According to HISS, orthorhombic ordered Sn₀.₇₅Ge₀.₂₅Te (space group Amm2, No. 38) (remark: doubtful: it includes the strain energy of another functional's geometry) has a formation energy referenced to the I4/mmm phases of GeTe and SnTe of 10.47 meV atom⁻¹. At the r2SCAN+rVV10 level, SnGe3Te4 (space group Amm2) (remark: doubtful: the cell and its end members may not have kept one structure) shows a formation energy referenced to the I4/mmm phases of GeTe and SnTe of 10.22 meV atom⁻¹.